Computed values

formula; symmetry; system; experiment; functional; remark; net spin moment [Bohr magnetons per atom]
orthorhombic LiFeNb₂O₆; Pmm2; under 8 GPa; -; HSE06; -; 0.31
CeNi2Ga2; I4/mmm; -; -; PW91; doubtful; 0.08
tetragonal Co₂Fe; I4/mmm; -; -; PBE; -; 1.92
rhombohedral CuFeC₂O₆; R3̄; -; -; PBE+D2; -; 0.50
TiV2NbO8; Cmmm; +2.4% biaxial strain in the (100) plane; -; LDA; -; 0.25
TiAg3; Pm-3m; -; -; TPSS; -; 0.54
hexagonal Ba₃Co₂MoO₉; P6₃/mmc; -; -; PBE+U; -; 0.00
tetragonal BaCoNiAs₂; I4̄m2; -; -; PW91; doubtful; 0.20
orthorhombic SrCoSn; Pnma; -; -; PBE; -; 0.12
cubic Ni₃Pt; Pm3̄m; same cell size and shape as Ni₃Fe; unstrained Ni3Pt (Cu3Au type, Pm-3m): saturation moment per atom = 0.415 μB (0 K, ordered state); PBE; doubtful; 0.45
Cr5NiTe6; P-3m1; -; -; WC; -; 1.47
trigonal CoSi₂; P3̄m1; same cell size and shape as CoGe₂; -; SCAN; -; 0.28